HSE06 gives La on Hf's site next to N on O's site in HfZrO4 [Pc] (polar orthorhombic phase, Hf and Zr in alternate (001) planes, charge +1, spin 1/2, on the O site with 2 Hf and 2 Zr at a mean 2.19 Å, about C1 symmetry, nucleus: O with 2 Hf at 2.11 to 2.25 Å and 2 Zr at 2.16 to 2.38 Å, 2.63 Å from the atom with the most spin) (remark: this charge is never the stable one) a ¹⁷O isotropic hyperfine coupling constant of -2.96 MHz, an axial component of the ¹⁷O hyperfine tensor, (A∥ − A_iso)/2 of -2.88 MHz, a CQ(¹⁷O) of 1.10 MHz, a η_EFG of 0.88, a spin-up minus spin-down electron count in the atom's Voronoi cell of 0.015 electrons and an atomic p spin population ρp (PAW sphere) of 0.013 electrons.

HSE06 gives Si incorporated on the Zr sublattice next to Si incorporated on the Zr sublattice in monoclinic zirconium(IV) oxide [P2₁/c, No. 14] (charge +1, spin 1/2, about C1 symmetry, nucleus: O with 1 Si at 1.65 Å and 2 Zr at 2.18 to 2.72 Å, 2.13 Å from the atom with the most spin) a ¹⁷O isotropic hyperfine coupling constant of -72.4 MHz, an axial component of the ¹⁷O hyperfine tensor, (A∥ − A_iso)/2 of -57.7 MHz, a CQ(¹⁷O) of 5.21 MHz, a η_EFG of 0.38, a spin-up minus spin-down electron count in the atom's Voronoi cell of 0.344 electrons and a l = 0 projected spin population in the atom's PAW sphere of 0.011 electrons.

PBEsol on HSE06 geometries gives a Cu interstitial next to S incorporated on the O sublattice in m-hafnium(IV) oxide (charge +2, spin 1/2, on the O site with 3 Hf at a mean 2.08 Å, about C1 symmetry, nucleus: O with 1 Cu at 1.93 Å and 3 Hf at 2.12 to 2.26 Å, 1.93 Å from the atom with the most spin) a ¹⁷O isotropic hyperfine coupling constant of -31.7 MHz, an axial component of the ¹⁷O hyperfine tensor, (A∥ − A_iso)/2 of -15.3 MHz, a CQ(¹⁷O) of -3.85 MHz and a spin-up minus spin-down electron count in the atom's Voronoi cell of 0.092 electrons.

PBEsol on HSE06 geometries gives an O self-interstitial next to Hf incorporated on the Al sublattice in α-aluminum(III) oxide [R3̄c, No. 167] (charge 0, spin 1/2, about C1 symmetry, nucleus: O with 3 Al at 1.84 to 1.98 Å and 1 O at 1.88 Å, with the most spin) (remark: this charge is never the stable one) a ¹⁷O isotropic hyperfine coupling constant of -41.6 MHz, an axial component of the ¹⁷O hyperfine tensor, (A∥ − A_iso)/2 of -81.8 MHz, a CQ(¹⁷O) of -5.38 MHz and a spin-up minus spin-down electron count in the atom's Voronoi cell of 0.478 electrons.

PBEsol on HSE06 geometries gives Rh on Ga's site in β-Ga2O3 [C2/m] (charge +2, spin 1, on the Ga site with 6 O at a mean 2.00 Å, about Cs symmetry, nucleus: O with 3 Ga at 1.93 to 2.18 Å and 1 Rh at 1.94 Å, 1.94 Å from the atom with the most spin) a ¹⁷O isotropic hyperfine coupling constant of -1.38 MHz, an axial component of the ¹⁷O hyperfine tensor, (A∥ − A_iso)/2 of 3.56 MHz, a CQ(¹⁷O) of -3.66 MHz and a spin-up minus spin-down electron count in the atom's Voronoi cell of 0.076 electrons.

HSE06 gives Si incorporated on the Y sublattice next to N incorporated on the O sublattice in cubic yttrium sesquioxide [Ia3̄, No. 206] (charge +3, spin 1/2, on the Y site with 6 O at a mean 2.28 Å, about C1 symmetry, nucleus: O with 1 Si at 1.66 Å and 3 Y at 2.35 to 2.59 Å, 2.61 Å from the atom with the most spin) a ¹⁷O isotropic hyperfine coupling constant of -4.57 MHz, an axial component of the ¹⁷O hyperfine tensor, (A∥ − A_iso)/2 of -3.24 MHz, a CQ(¹⁷O) of -3.12 MHz, a η_EFG of 0.26, a spin-up minus spin-down electron count in the atom's Voronoi cell of 0.018 electrons and a l = 0 projected spin population in the atom's PAW sphere of 0.001 electrons.

DD-PBE0 on HSE06 geometries gives a H interstitial next to Al incorporated on the Si sublattice in hafnon (hafnium(IV) silicate) (charge +1, spin 1/2, about C1 symmetry, nucleus: O with 1 Si at 1.64 Å and 2 Hf at 2.17 to 2.31 Å, 2.77 Å from the atom with the most spin) a ¹⁷O isotropic hyperfine coupling constant of -4.31 MHz, an axial component of the ¹⁷O hyperfine tensor, (A∥ − A_iso)/2 of -4.11 MHz, a CQ(¹⁷O) of -2.39 MHz and a spin-up minus spin-down electron count in the atom's Voronoi cell of 0.021 electrons.